DFT results

Co2PtAl3 (space group P3m1)
functional: PBEsol+DMFT
largest long-lived d-shell local moment in the paramagnetic state: 1.272 μB
largest instantaneous d-shell magnetic moment: 1.773 μB
quasiparticle mass enhancement: 2.493